Relaxed structures from a DFT study of atomic H adsorbed on Al/Ni-terminated NiAl(110) precovered with 4.9 Al(CH3) per nm²

They can include metastable forms and reference structures, such as a clean host or a free molecule. Learned potentials proposed many of the starting structures, and made any amorphous part.

A slab (Al64C8H25Ni56), relaxed in rev-vdW-DF2 with the first 56 atoms held:
153
Lattice="14.112 0 0 -4.704 11.6418 0 0 0 22.5" pbc="T T F"
Ni 0 0 6
Ni 7.056 0 6
Al 4.704 0.832 6
Al 11.76 0.832 6
Ni 2.352 1.663 6
Ni 9.408 1.663 6
Al 0 2.495 6
Al 7.056 2.495 6
Ni 4.704 3.326 6
Ni 11.76 3.326 6
Al 2.352 4.158 6
Al 9.408 4.158 6
Ni 0 4.989 6
Ni 7.056 4.989 6
Al -2.352 5.821 6
Al 4.704 5.821 6
Ni 2.352 6.652 6
Ni 9.408 6.652 6
Al 0 7.484 6
Al 7.056 7.484 6
Ni -2.352 8.316 6
Ni 4.704 8.316 6
Al 2.352 9.147 6
Al 9.408 9.147 6
Ni 0 9.979 6
Ni 7.056 9.979 6
Al -2.352 10.81 6
Al 4.704 10.81 6
Ni 3.528 0 8.037
Ni 10.584 0 8.037
Al 1.176 0.832 8.037
Al 8.232 0.832 8.037
Ni 5.88 1.663 8.037
Ni 12.936 1.663 8.037
Al 3.528 2.495 8.037
Al 10.584 2.495 8.037
Ni 1.176 3.326 8.037
Ni 8.232 3.326 8.037
Al -1.176 4.158 8.037
Al 5.88 4.158 8.037
Ni 3.528 4.989 8.037
Ni 10.584 4.989 8.037
Al 1.176 5.821 8.037
Al 8.232 5.821 8.037
Ni -1.176 6.652 8.037
Ni 5.88 6.652 8.037
Al 3.528 7.484 8.037
Al 10.584 7.484 8.037
Ni 1.176 8.316 8.037
Ni 8.232 8.316 8.037
Al -1.176 9.147 8.037
Al 5.88 9.147 8.037
Ni -3.528 9.979 8.037
Ni 3.528 9.979 8.037
Al 1.176 10.81 8.037
Al 8.232 10.81 8.037
Al 11.764 0.846 10.044
Al -2.351 5.821 10.012
Al 4.705 5.821 10.034
Al -2.357 10.795 10.045
Ni -0.001 0.001 10.077
Ni 7.056 0 10.089
Al 4.722 0.842 10.066
Ni 2.354 1.644 10.072
Ni 9.402 1.661 10.072
Al 0.025 2.495 10.089
Al 7.039 2.495 10.078
Ni 4.695 3.328 10.085
Ni 11.776 3.325 10.08
Al 2.323 4.142 10.074
Al 9.421 4.154 10.058
Ni -0.003 4.987 10.09
Ni 7.063 4.996 10.071
Ni 2.348 6.646 10.07
Ni 9.413 6.648 10.091
Al -0.01 7.485 10.059
Al 7.088 7.499 10.074
Ni -2.362 8.315 10.081
Ni 4.714 8.313 10.086
Al 2.368 9.146 10.078
Al 9.386 9.143 10.09
Ni 0.005 9.98 10.073
Ni 7.054 9.997 10.07
Al 4.685 10.799 10.066
Ni 10.582 0.022 12.007
Ni 8.245 3.333 12.042
Ni 3.502 4.998 12.006
Ni 10.644 5.015 12.01
Ni -1.239 6.632 12.011
Ni 5.91 6.643 12.007
Ni 1.164 8.307 12.042
Ni -1.176 11.617 12.007
Al 8.235 0.83 12.11
Ni 12.927 1.678 12.068
Al 3.51 2.493 12.098
Al -1.176 4.157 12.125
Al 10.586 7.484 12.126
Al 5.898 9.149 12.098
Ni -3.522 9.968 12.067
Al 1.172 10.81 12.111
Al 1.208 0.778 12.158
Ni 5.87 1.706 12.244
Al 10.571 2.495 12.205
Al 5.843 4.219 12.157
Al 8.27 5.757 12.167
Al 1.142 5.885 12.161
Al 3.567 7.422 12.157
Al -1.165 9.142 12.211
Ni 3.537 9.935 12.243
Al 8.199 10.865 12.156
Ni 1.156 3.353 12.308
Ni 8.25 8.294 12.309
H -2.225 5.646 12.994
Al 4.56 0.741 13.992
Al -0.118 2.376 14.045
Al 7.218 2.579 14.012
Al 2.529 4.26 14.017
Al 6.88 7.386 14.018
Al 2.191 9.062 14.012
Al 9.528 9.268 14.045
Al 4.845 10.901 13.992
C 4.267 0.609 15.935
C 5.131 11.039 15.936
C -0.289 2.151 15.991
C 7.361 2.772 15.965
C 2.817 4.462 15.953
C 6.597 7.187 15.955
C 2.051 8.871 15.966
C 9.697 9.504 15.989
H 3.255 0.224 16.138
H 6.144 11.421 16.142
H 12.896 1.613 16.241
H 8.371 3.104 16.25
H 3.87 4.71 16.162
H 5.556 6.893 16.164
H -3.462 9.994 16.241
H 6.643 3.527 16.326
H 2.194 5.281 16.348
H 2.791 8.14 16.331
H 1.05 8.509 16.25
H 9.116 0.093 16.396
H 0.559 1.571 16.391
H 4.37 1.586 16.432
H 7.255 6.401 16.359
H 5.023 10.064 16.436
H 8.879 10.135 16.374
H 0.282 11.559 16.402
H 7.145 1.831 16.494
H -0.305 3.121 16.51
H 2.561 3.547 16.509
H 6.809 8.117 16.503
H 9.656 8.541 16.522
H 2.237 9.82 16.491

A slab (Al64C8H25Ni56), relaxed in rev-vdW-DF2 with the first 56 atoms held:
153
Lattice="14.112 0 0 -4.704 11.6418 0 0 0 22.5" pbc="T T F"
Ni 0 0 6
Ni 7.056 0 6
Al 4.704 0.832 6
Al 11.76 0.832 6
Ni 2.352 1.663 6
Ni 9.408 1.663 6
Al 0 2.495 6
Al 7.056 2.495 6
Ni 4.704 3.326 6
Ni 11.76 3.326 6
Al 2.352 4.158 6
Al 9.408 4.158 6
Ni 0 4.989 6
Ni 7.056 4.989 6
Al -2.352 5.821 6
Al 4.704 5.821 6
Ni 2.352 6.652 6
Ni 9.408 6.652 6
Al 0 7.484 6
Al 7.056 7.484 6
Ni -2.352 8.316 6
Ni 4.704 8.316 6
Al 2.352 9.147 6
Al 9.408 9.147 6
Ni 0 9.979 6
Ni 7.056 9.979 6
Al -2.352 10.81 6
Al 4.704 10.81 6
Ni 3.528 0 8.037
Ni 10.584 0 8.037
Al 1.176 0.832 8.037
Al 8.232 0.832 8.037
Ni 5.88 1.663 8.037
Ni 12.936 1.663 8.037
Al 3.528 2.495 8.037
Al 10.584 2.495 8.037
Ni 1.176 3.326 8.037
Ni 8.232 3.326 8.037
Al -1.176 4.158 8.037
Al 5.88 4.158 8.037
Ni 3.528 4.989 8.037
Ni 10.584 4.989 8.037
Al 1.176 5.821 8.037
Al 8.232 5.821 8.037
Ni -1.176 6.652 8.037
Ni 5.88 6.652 8.037
Al 3.528 7.484 8.037
Al 10.584 7.484 8.037
Ni 1.176 8.316 8.037
Ni 8.232 8.316 8.037
Al -1.176 9.147 8.037
Al 5.88 9.147 8.037
Ni -3.528 9.979 8.037
Ni 3.528 9.979 8.037
Al 1.176 10.81 8.037
Al 8.232 10.81 8.037
Al 11.764 0.846 10.044
Al -2.351 5.82 10.012
Al 4.705 5.82 10.034
Al -2.357 10.794 10.045
Ni -0.001 0.001 10.077
Ni 7.056 -0.001 10.089
Al 4.722 0.842 10.066
Ni 2.354 1.644 10.072
Ni 9.402 1.661 10.072
Al 0.025 2.495 10.089
Al 7.04 2.495 10.078
Ni 4.695 3.327 10.085
Ni 11.776 3.325 10.08
Al 2.323 4.142 10.074
Al 9.421 4.154 10.059
Ni -0.003 4.987 10.09
Ni 7.063 4.996 10.071
Ni 2.348 6.645 10.07
Ni 9.413 6.648 10.091
Al -0.01 7.485 10.059
Al 7.088 7.499 10.074
Ni -2.362 8.315 10.081
Ni 4.714 8.313 10.086
Al 2.368 9.146 10.078
Al 9.386 9.143 10.091
Ni 0.005 9.979 10.073
Ni 7.054 9.997 10.07
Al 4.685 10.799 10.066
Ni 10.582 0.022 12.006
Ni 8.245 3.333 12.043
Ni 3.502 4.998 12.006
Ni 10.644 5.015 12.01
Ni -1.239 6.632 12.011
Ni 5.91 6.643 12.006
Ni 1.164 8.307 12.042
Ni -1.175 11.616 12.007
Al 8.235 0.83 12.111
Ni 12.927 1.677 12.068
Al 3.51 2.492 12.098
Al -1.176 4.156 12.125
Al 10.586 7.484 12.126
Al 5.898 9.149 12.098
Ni -3.522 9.968 12.067
Al 1.173 10.809 12.111
Al 1.208 0.778 12.157
Ni 5.871 1.706 12.243
Al 10.571 2.495 12.205
Al 5.844 4.218 12.156
Al 8.271 5.756 12.166
Al 1.143 5.884 12.161
Al 3.567 7.422 12.157
Al -1.165 9.142 12.211
Ni 3.537 9.934 12.243
Al 8.2 10.865 12.156
Ni 1.156 3.352 12.309
Ni 8.251 8.293 12.309
H -2.225 5.646 12.994
Al 4.561 0.74 13.992
Al -0.117 2.374 14.045
Al 7.217 2.579 14.012
Al 2.529 4.26 14.017
Al 6.879 7.384 14.018
Al 2.192 9.061 14.012
Al 9.528 9.267 14.045
Al 4.847 10.899 13.992
C 4.274 0.605 15.936
C 5.137 11.032 15.936
C -0.282 2.137 15.99
C 7.354 2.772 15.966
C 2.817 4.461 15.953
C 6.593 7.179 15.954
C 2.055 8.866 15.966
C 9.699 9.494 15.99
H 3.267 0.208 16.142
H 6.144 11.43 16.14
H 12.885 1.632 16.242
H 3.864 4.731 16.161
H 5.541 6.928 16.163
H -3.483 10.029 16.24
H 8.354 3.133 16.252
H 6.614 3.505 16.328
H 7.219 6.362 16.348
H 2.788 8.125 16.326
H 1.051 8.514 16.252
H 9.112 0.071 16.403
H 0.546 1.52 16.376
H 4.366 1.584 16.432
H 2.177 5.265 16.353
H 5.047 10.053 16.43
H 8.854 10.079 16.389
H 0.299 11.565 16.401
H 7.166 1.824 16.492
H -0.256 3.101 16.521
H 2.582 3.539 16.506
H 6.846 8.094 16.511
H 9.712 8.525 16.512
H 2.253 9.811 16.494

A slab (Al64C8H25Ni56), relaxed in rev-vdW-DF2 with the first 56 atoms held:
153
Lattice="14.112 0 0 -4.704 11.6418 0 0 0 22.5" pbc="T T F"
Ni 0 0 6
Ni 7.056 0 6
Al 4.704 0.832 6
Al 11.76 0.832 6
Ni 2.352 1.663 6
Ni 9.408 1.663 6
Al 0 2.495 6
Al 7.056 2.495 6
Ni 4.704 3.326 6
Ni 11.76 3.326 6
Al 2.352 4.158 6
Al 9.408 4.158 6
Ni 0 4.989 6
Ni 7.056 4.989 6
Al -2.352 5.821 6
Al 4.704 5.821 6
Ni 2.352 6.652 6
Ni 9.408 6.652 6
Al 0 7.484 6
Al 7.056 7.484 6
Ni -2.352 8.316 6
Ni 4.704 8.316 6
Al 2.352 9.147 6
Al 9.408 9.147 6
Ni 0 9.979 6
Ni 7.056 9.979 6
Al -2.352 10.81 6
Al 4.704 10.81 6
Ni 3.528 0 8.037
Ni 10.584 0 8.037
Al 1.176 0.832 8.037
Al 8.232 0.832 8.037
Ni 5.88 1.663 8.037
Ni 12.936 1.663 8.037
Al 3.528 2.495 8.037
Al 10.584 2.495 8.037
Ni 1.176 3.326 8.037
Ni 8.232 3.326 8.037
Al -1.176 4.158 8.037
Al 5.88 4.158 8.037
Ni 3.528 4.989 8.037
Ni 10.584 4.989 8.037
Al 1.176 5.821 8.037
Al 8.232 5.821 8.037
Ni -1.176 6.652 8.037
Ni 5.88 6.652 8.037
Al 3.528 7.484 8.037
Al 10.584 7.484 8.037
Ni 1.176 8.316 8.037
Ni 8.232 8.316 8.037
Al -1.176 9.147 8.037
Al 5.88 9.147 8.037
Ni -3.528 9.979 8.037
Ni 3.528 9.979 8.037
Al 1.176 10.81 8.037
Al 8.232 10.81 8.037
Al 11.762 0.833 10.045
Al 9.431 4.163 10.05
Al 4.71 5.822 10.04
Al 11.756 5.817 10.014
Al 7.069 7.488 10.049
Al 9.39 9.146 10.05
Ni 7.052 0.008 10.092
Al 4.705 0.832 10.108
Ni 2.362 1.652 10.097
Ni 9.406 1.665 10.066
Al 0.018 2.494 10.083
Al 7.04 2.495 10.07
Ni 4.693 3.316 10.093
Ni 11.773 3.32 10.074
Al 2.33 4.147 10.074
Ni -0.003 4.979 10.096
Ni 7.066 4.994 10.064
Ni 2.352 6.653 10.067
Ni 9.415 6.654 10.082
Al -0.011 7.478 10.056
Ni -2.364 8.309 10.075
Ni 4.707 8.318 10.089
Al 2.369 9.156 10.069
Ni 0.004 9.986 10.09
Ni 7.053 9.987 10.073
Al -2.339 10.807 10.075
Al 4.69 10.805 10.074
Ni 9.407 11.64 10.075
Ni 10.609 0.019 12.032
Ni 8.271 3.346 12.004
Ni 3.514 4.999 12.01
Ni 10.636 5.035 12.025
Ni -1.276 6.612 12.011
Ni 5.929 6.661 12.031
Ni 1.193 8.309 12.021
Ni -3.559 9.948 12.023
Al 1.151 0.831 12.102
Al 8.25 0.838 12.11
Ni 12.893 1.657 12.062
Al 3.528 2.484 12.132
Al -1.183 4.142 12.124
Al 5.853 4.231 12.144
Al 1.137 5.897 12.15
Ni 8.222 8.297 12.085
Al 5.888 9.162 12.103
Al 1.171 10.826 12.114
Ni 5.926 1.747 12.248
Al 10.57 2.499 12.208
Al 8.275 5.763 12.156
Al 3.57 7.421 12.157
Al 10.543 7.529 12.183
Al -1.141 9.075 12.154
Ni 3.526 9.943 12.239
Al 8.232 10.806 12.22
Ni -1.222 11.578 12.238
Ni 1.16 3.391 12.279
H -2.207 5.606 13.013
Al -0.092 2.357 14.022
Al 7.283 2.653 13.999
Al 2.511 4.282 14.014
Al 7.015 7.482 13.97
Al 2.189 9.059 14.007
Al -2.571 10.707 14.003
Al 4.833 10.9 14
Al 4.728 0.811 14.07
C 7.557 3.014 15.914
C 2.795 4.52 15.946
C 6.954 7.417 15.931
C -2.905 10.415 15.92
C 4.753 0.753 16.049
C -0.32 2.204 15.97
H 8.354 3.767 16.024
C 1.998 8.874 15.956
H -3.914 9.993 16.049
C 5.036 11.06 15.952
H 3.844 4.793 16.145
H 10.547 0.126 16.197
H 13.063 1.415 16.212
H 1.055 8.36 16.202
H 2.156 5.333 16.328
H 7.523 6.552 16.308
H 5.916 7.317 16.288
H -2.182 9.693 16.334
H -0.691 3.152 16.393
H 6.643 3.406 16.386
H 2.827 8.28 16.374
H 7.385 8.327 16.379
H 5.282 10.088 16.409
H -0.275 11.414 16.426
H 4.11 11.423 16.424
H 5.755 0.958 16.452
H 4.07 1.512 16.464
H 0.626 1.96 16.477
H 7.865 2.116 16.471
H 2.56 3.613 16.524
H 1.998 9.851 16.464
H -2.837 11.338 16.514

A slab (Al64C8H25Ni56), relaxed in rev-vdW-DF2 with the first 56 atoms held:
153
Lattice="14.112 0 0 -4.704 11.6418 0 0 0 22.5" pbc="T T F"
Ni 0 0 6
Ni 7.056 0 6
Al 4.704 0.832 6
Al 11.76 0.832 6
Ni 2.352 1.663 6
Ni 9.408 1.663 6
Al 0 2.495 6
Al 7.056 2.495 6
Ni 4.704 3.326 6
Ni 11.76 3.326 6
Al 2.352 4.158 6
Al 9.408 4.158 6
Ni 0 4.989 6
Ni 7.056 4.989 6
Al -2.352 5.821 6
Al 4.704 5.821 6
Ni 2.352 6.652 6
Ni 9.408 6.652 6
Al 0 7.484 6
Al 7.056 7.484 6
Ni -2.352 8.316 6
Ni 4.704 8.316 6
Al 2.352 9.147 6
Al 9.408 9.147 6
Ni 0 9.979 6
Ni 7.056 9.979 6
Al -2.352 10.81 6
Al 4.704 10.81 6
Ni 3.528 0 8.037
Ni 10.584 0 8.037
Al 1.176 0.832 8.037
Al 8.232 0.832 8.037
Ni 5.88 1.663 8.037
Ni 12.936 1.663 8.037
Al 3.528 2.495 8.037
Al 10.584 2.495 8.037
Ni 1.176 3.326 8.037
Ni 8.232 3.326 8.037
Al -1.176 4.158 8.037
Al 5.88 4.158 8.037
Ni 3.528 4.989 8.037
Ni 10.584 4.989 8.037
Al 1.176 5.821 8.037
Al 8.232 5.821 8.037
Ni -1.176 6.652 8.037
Ni 5.88 6.652 8.037
Al 3.528 7.484 8.037
Al 10.584 7.484 8.037
Ni 1.176 8.316 8.037
Ni 8.232 8.316 8.037
Al -1.176 9.147 8.037
Al 5.88 9.147 8.037
Ni -3.528 9.979 8.037
Ni 3.528 9.979 8.037
Al 1.176 10.81 8.037
Al 8.232 10.81 8.037
Al 4.693 0.822 10.033
Al 11.753 0.827 10.01
Al 0.015 7.49 10.034
Al 7.053 7.491 10.035
Ni 7.06 0.013 10.069
Ni 14.11 0.001 10.086
Ni 2.346 1.661 10.074
Ni 9.412 1.669 10.097
Al -0.004 2.496 10.061
Al 7.091 2.511 10.072
Ni 4.714 3.314 10.073
Ni 11.75 3.32 10.094
Al 2.372 4.166 10.083
Al 9.405 4.167 10.131
Ni 0.006 4.992 10.068
Ni 7.065 5 10.079
Al 4.687 5.803 10.071
Al 11.739 5.793 10.075
Ni 2.355 6.655 10.078
Ni 9.397 6.655 10.083
Ni -2.345 8.298 10.065
Ni 4.701 8.31 10.073
Al 2.355 9.161 10.051
Al 9.43 9.156 10.077
Ni -0.011 9.979 10.068
Ni 7.063 9.975 10.078
Al -2.378 10.793 10.084
Al 4.708 10.806 10.073
Ni 10.638 0.024 12.019
Ni 5.892 1.644 11.979
Ni 12.861 1.617 11.996
Ni 1.199 3.336 12.05
Ni -1.149 6.645 11.98
Ni 5.886 6.669 12.008
Ni 8.193 8.334 12.033
Ni 1.194 8.357 12.04
Ni -1.196 11.621 12.032
Al 10.576 2.503 12.136
Al 5.879 4.16 12.097
Al 3.535 7.473 12.103
Al 10.587 7.495 12.089
Ni 3.513 9.97 12.074
Al 8.237 10.8 12.123
Al 8.265 0.762 12.166
Al 1.14 0.9 12.157
Al 3.569 2.424 12.155
Al -1.117 4.105 12.161
Al 1.148 5.878 12.155
Al 8.208 5.867 12.177
Al -1.143 9.092 12.152
Al 5.856 9.149 12.207
Al 1.136 10.863 12.152
Ni 8.21 3.281 12.308
Ni 3.511 4.958 12.274
Ni 10.644 5.004 12.312
Ni -3.523 10.017 12.309
H 11.891 0.643 13.001
Al 6.821 2.363 14.004
Al 2.211 4.044 14.033
Al 4.841 5.931 13.999
Al -2.145 6.024 14.004
Al 9.298 8.987 14.018
Al 2.373 9.124 13.967
Al -2.197 10.924 14.035
Al 9.415 4.162 14.134
C 6.402 2.101 15.91
C 5.113 6.087 15.943
C -1.748 6.349 15.905
C 2.26 9.12 15.928
H 5.328 1.885 16.021
C 2.016 3.902 15.985
H -0.981 7.137 15.983
C 9.029 8.752 15.954
C -1.908 11.043 15.977
C 9.369 4.175 16.109
H 1.194 3.218 16.244
H 5.993 6.713 16.157
H 8.713 7.72 16.173
H -1.007 11.636 16.202
H 6.96 1.239 16.311
H 1.826 8.176 16.297
H 8.233 9.427 16.309
H 1.615 9.943 16.278
H 1.797 4.884 16.433
H 5.272 5.101 16.407
H -1.35 5.443 16.39
H 4.241 6.548 16.433
H 3.251 9.246 16.391
H -1.771 10.041 16.415
H 6.646 2.976 16.529
H 9.143 3.173 16.506
H 2.938 3.522 16.452
H 10.32 4.508 16.547
H 8.578 4.856 16.465
H -2.634 6.675 16.47
H 9.938 8.965 16.537
H -2.764 11.516 16.483

A slab (Al64C8H24Ni56), relaxed in rev-vdW-DF2 with the first 56 atoms held:
152
Lattice="14.112 0 0 -4.704 11.6418 0 0 0 22.5" pbc="T T F"
Ni 0 0 6
Ni 7.056 0 6
Al 4.704 0.832 6
Al 11.76 0.832 6
Ni 2.352 1.663 6
Ni 9.408 1.663 6
Al 0 2.495 6
Al 7.056 2.495 6
Ni 4.704 3.326 6
Ni 11.76 3.326 6
Al 2.352 4.158 6
Al 9.408 4.158 6
Ni 0 4.989 6
Ni 7.056 4.989 6
Al -2.352 5.821 6
Al 4.704 5.821 6
Ni 2.352 6.652 6
Ni 9.408 6.652 6
Al 0 7.484 6
Al 7.056 7.484 6
Ni -2.352 8.316 6
Ni 4.704 8.316 6
Al 2.352 9.147 6
Al 9.408 9.147 6
Ni 0 9.979 6
Ni 7.056 9.979 6
Al -2.352 10.81 6
Al 4.704 10.81 6
Ni 3.528 0 8.037
Ni 10.584 0 8.037
Al 1.176 0.832 8.037
Al 8.232 0.832 8.037
Ni 5.88 1.663 8.037
Ni 12.936 1.663 8.037
Al 3.528 2.495 8.037
Al 10.584 2.495 8.037
Ni 1.176 3.326 8.037
Ni 8.232 3.326 8.037
Al -1.176 4.158 8.037
Al 5.88 4.158 8.037
Ni 3.528 4.989 8.037
Ni 10.584 4.989 8.037
Al 1.176 5.821 8.037
Al 8.232 5.821 8.037
Ni -1.176 6.652 8.037
Ni 5.88 6.652 8.037
Al 3.528 7.484 8.037
Al 10.584 7.484 8.037
Ni 1.176 8.316 8.037
Ni 8.232 8.316 8.037
Al -1.176 9.147 8.037
Al 5.88 9.147 8.037
Ni -3.528 9.979 8.037
Ni 3.528 9.979 8.037
Al 1.176 10.81 8.037
Al 8.232 10.81 8.037
Al 11.764 0.843 10.046
Al 9.415 4.152 10.04
Al -2.352 5.821 10.049
Al 4.704 5.821 10.036
Al -0.007 7.49 10.04
Al -2.357 10.799 10.046
Ni 0 0 10.075
Ni 7.056 0 10.088
Al 4.721 0.844 10.068
Ni 2.349 1.645 10.072
Ni 9.403 1.658 10.071
Al 0.02 2.505 10.095
Al 7.038 2.494 10.075
Ni 4.695 3.329 10.086
Ni 11.777 3.312 10.066
Al 2.324 4.141 10.072
Ni 0.006 4.983 10.079
Ni 7.057 4.997 10.067
Ni 2.351 6.645 10.067
Ni 9.402 6.659 10.079
Al 7.083 7.501 10.072
Ni -2.37 8.33 10.067
Ni 4.713 8.313 10.086
Al 2.37 9.148 10.075
Al 9.388 9.138 10.095
Ni 0.005 9.984 10.071
Ni 7.059 9.997 10.072
Al 4.687 10.798 10.068
Ni 10.587 0.022 12.011
Ni 8.249 3.334 12.03
Ni 3.495 4.996 12.008
Ni 10.58 4.965 11.974
Ni 5.912 6.647 12.008
Ni -1.172 6.677 11.974
Ni 1.158 8.309 12.03
Ni -1.18 11.62 12.011
Al 8.237 0.827 12.109
Ni 12.935 1.685 12.059
Al 3.508 2.492 12.097
Al 5.899 9.15 12.097
Ni -3.527 9.957 12.059
Al 1.171 10.816 12.11
Al 1.204 0.777 12.16
Ni 5.881 1.715 12.24
Al 10.577 2.493 12.215
Al -1.224 4.224 12.162
Al 5.84 4.221 12.155
Al 8.263 5.758 12.165
Al 1.145 5.884 12.165
Al 3.568 7.421 12.156
Al 10.632 7.418 12.162
Al -1.169 9.149 12.215
Ni 3.527 9.928 12.24
Al 8.204 10.866 12.16
Ni 1.14 3.351 12.29
Ni 8.268 8.291 12.289
Al 4.567 0.752 13.99
Al -0.144 2.41 14.039
Al 7.229 2.587 14.005
Al 2.518 4.241 14.012
Al 6.89 7.401 14.012
Al 2.179 9.056 14.006
Al 9.551 9.232 14.039
Al 4.84 10.892 13.99
C 4.283 0.625 15.935
C 2.801 4.442 15.949
C 6.613 7.202 15.95
C 5.119 11.027 15.935
C -0.318 2.17 15.982
C 7.379 2.79 15.957
C 2.034 8.854 15.958
C 9.72 9.474 15.982
H 3.27 0.245 16.144
H 6.145 11.37 16.145
H 12.841 1.678 16.229
H 8.394 3.112 16.237
H 3.854 4.69 16.159
H 5.582 6.875 16.159
H 1.033 8.491 16.238
H -3.419 9.922 16.235
H 6.672 3.558 16.314
H 2.178 5.262 16.343
H 2.774 8.122 16.32
H 9.129 0.112 16.387
H 0.499 1.538 16.369
H 4.392 1.603 16.429
H 7.298 6.441 16.359
H 4.969 10.06 16.44
H 8.93 10.147 16.356
H 0.298 11.573 16.399
H 7.152 1.856 16.492
H -0.28 3.132 16.517
H 2.544 3.528 16.505
H 6.794 8.142 16.493
H 9.632 8.519 16.523
H 2.218 9.802 16.488
